At the r2SCAN meta-GGA level, CsNd(SeO₃)₂ [C2/c] shows a hole effective mass at 5° from the a axis of 1.6 m0, a hole mass along the b-axis of 7.0 m0 and a m* of holes at 5° from the normal to (001) of 22 m0.
At the r2SCAN+rVV10 level, LiAcNI [R3m] shows a m* of holes parallel to the (001) plane of 1.2 m0 and a mh* (∥ c) of 2.4 m0.